Simulation summary

crystal	space group	case	functional	result
Ca2HFCl2	P-4m2	-	PBEsol	lowest zone-center optical phonon frequency (negative if imaginary) 142.3 cm-1; mean clamped-ion dielectric constant 3.543; n_avg (long-wavelength limit, mean over directions) 1.882; refractive index difference ne − no 0.007
cesium thallium tin fluoride (CsTlSnF6)	P312, trigonal	-	r2SCAN	lowest zone-center optical phonon frequency (negative if imaginary) -39.85 cm-1; mean clamped-ion dielectric constant 2.106; n_avg (long-wavelength limit, mean over directions) 1.451; refractive index difference ne − no -0.073
Hf-Zr-Ru-Zn compound HfZrRuZn	I4/mmm, tetragonal	-	HSE06	lowest zone-center optical phonon frequency (negative if imaginary) 95.05 cm-1
Ba2TeCl2	P-3m1, trigonal	-	PBEsol	lowest zone-center optical phonon frequency (negative if imaginary) 62.74 cm-1; mean clamped-ion dielectric constant 4.184; κl,avg (300 K) 2.761 W/(m K); κL (⊥ c, 300 K) 2.736 W/(m K); c-axis component of the lattice thermal conductivity tensor at 300 K 2.812 W/(m K); mean κ_lat of the monoisotopic crystal at T = 300 K 2.782 W/(m K)
MgCd3SeTe3	P3m1	-	PBEsol	lowest zone-center optical phonon frequency (negative if imaginary) 23.92 cm-1; κl,avg (300 K) 3.653 W/(m K); κL (⊥ c, 300 K) 3.861 W/(m K); c-axis component of the lattice thermal conductivity tensor at 300 K 3.238 W/(m K); mean κ_lat of the monoisotopic crystal at T = 300 K 3.717 W/(m K)
Si3Ge2Sn	P3m1, trigonal	-	PBEsol	lowest zone-center optical phonon frequency (negative if imaginary) 36.89 cm-1
1T-TaSe2	P-3m1	+1% uniaxial strain along [1-100]	rVV10	lowest zone-center optical phonon frequency (negative if imaginary) 136.7 cm-1
zirconium niobium rhenium sulfide (ZrNb2ReS8)	P3m1, trigonal	(0001) in-plane biaxial strain of +1.6%, no out-of-plane cell relaxation	rVV10	lowest zone-center optical phonon frequency (negative if imaginary) 13.68 cm-1
Ni5SiAs	P4/mmm, tetragonal	+1% [001] uniaxial strain, lateral dimensions fixed	HSE06	lowest zone-center optical phonon frequency (negative if imaginary) 139.4 cm-1
Cd-Ag compound Cd2Ag3	Immm, orthorhombic	uniaxially strained by -4.5% along [001]	PET-OMat-S (machine-learned potential)	lowest zone-center optical phonon frequency (negative if imaginary) 35.90 cm-1
cubic strontium dichloride	-	uniaxially strained by -0.8% along [110]	rev-vdW-DF2	lowest zone-center optical phonon frequency (negative if imaginary) 140.6 cm-1
A15 Nb3Ir	-	(001) in-plane biaxial strain of +1%, no out-of-plane cell relaxation	HSE06	lowest zone-center optical phonon frequency (negative if imaginary) 118.5 cm-1
In8P7As	P3m1, trigonal	-	PET-OMat-S (machine-learned potential)	lowest zone-center optical phonon frequency (negative if imaginary) 25.86 cm-1; κl,avg (300 K) 31.89 W/(m K); κL (⊥ c, 300 K) 35.40 W/(m K); c-axis component of the lattice thermal conductivity tensor at 300 K 24.85 W/(m K); mean κ_lat of the monoisotopic crystal at T = 300 K 32.00 W/(m K)
FeSi (iron monosilicide)	P6/mmm, hexagonal	using the FeGe cell parameters	HSE06	lowest zone-center optical phonon frequency (negative if imaginary) 159.8 cm-1
delafossite copper indium oxide	-	-	MACE-MPA-0 (machine-learned potential)	lowest zone-center optical phonon frequency (negative if imaginary) 112.0 cm-1
H4SnP2F2	C2/m	-	PET-OMAD-S+D3(BJ) (machine-learned potential)	lowest zone-center optical phonon frequency (negative if imaginary) 52.83 cm-1
CuAl2-type Ta2Ni	I4/mcm, tetragonal	biaxially strained by -2% in the (100) plane	EAM (force field)	lowest zone-center optical phonon frequency (negative if imaginary) 74.42 cm-1
GeSi10C	P3m1, trigonal	biaxially strained by -2% in the (0001) plane	r2SCAN	lowest zone-center optical phonon frequency (negative if imaginary) 69.51 cm-1
La-Sc-Pt-Zn compound LaScPt2Zn	I-4m2, tetragonal	biaxially strained by +3% in the (001) plane	PET-OMAD-S (machine-learned potential)	lowest zone-center optical phonon frequency (negative if imaginary) 51.29 cm-1
BaLaZn2Si2	P-3m1	-1% biaxial strain in the (0001) plane	r2SCAN	lowest zone-center optical phonon frequency (negative if imaginary) 74.13 cm-1
strontium tin selenide (Sr3SnSe4)	Cmmm, orthorhombic	-	PET-OMAD-S (machine-learned potential)	lowest zone-center optical phonon frequency (negative if imaginary) 48.63 cm-1
rubidium rhodium fluoride (RbRhF6)	R-3m, rhombohedral	-	PET-OMat-S (machine-learned potential)	lowest zone-center optical phonon frequency (negative if imaginary) 37.25 cm-1
Zn7S2Se2Te3	R3m, rhombohedral	-	r2SCAN	lowest zone-center optical phonon frequency (negative if imaginary) 26.50 cm-1; κl,avg (300 K) 8.101 W/(m K); κL (⊥ c, 300 K) 8.643 W/(m K); c-axis component of the lattice thermal conductivity tensor at 300 K 7.017 W/(m K); mean κ_lat of the monoisotopic crystal at T = 300 K 8.341 W/(m K)
vanadium gallium carbide (V2GaC)	P6_3/mmc, hexagonal	+3.6% [11-20] uniaxial strain, lateral dimensions fixed	PBEsol	lowest zone-center optical phonon frequency (negative if imaginary) 93.90 cm-1
GaAlN2	P4/mmm	-1.5% uniaxial strain along [100]	r2SCAN	lowest zone-center optical phonon frequency (negative if imaginary) 242.6 cm-1; κl,avg (300 K) 29.85 W/(m K); κL (⊥ c, 300 K) 32.04 W/(m K); c-axis component of the lattice thermal conductivity tensor at 300 K 25.48 W/(m K); mean κ_lat of the monoisotopic crystal at T = 300 K 30.10 W/(m K)
H4SnNCl3	R3	-	r2SCAN	lowest zone-center optical phonon frequency (negative if imaginary) 43.82 cm-1
Fe-Ir-Zn compound Fe2IrZn	P4/mmm, tetragonal	-	r2SCAN	lowest zone-center optical phonon frequency (negative if imaginary) 131.9 cm-1
magnesium lead tin selenide (MgPbSnSe3)	P3m1, trigonal	-	PET-MAD-S 1.6 (machine-learned potential)	lowest zone-center optical phonon frequency (negative if imaginary) 48.17 cm-1
Ag-Zr-Al compound AgZr6Al	P4/mmm, tetragonal	-	PET-OMat-S (machine-learned potential)	lowest zone-center optical phonon frequency (negative if imaginary) 83.58 cm-1
calcium manganese phosphide (CaMn2P2)	P-3m1, trigonal	uniaxially strained by +0.75% along [0001]	PBEsol	lowest zone-center optical phonon frequency (negative if imaginary) 155.3 cm-1
NiRhAl2	R3m	on the lattice of NiAgAl2	HSE06	lowest zone-center optical phonon frequency (negative if imaginary) 62.33 cm-1
HfZrSe2Te2	P-3m1, trigonal	-	r2SCAN+rVV10	lowest zone-center optical phonon frequency (negative if imaginary) 21.73 cm-1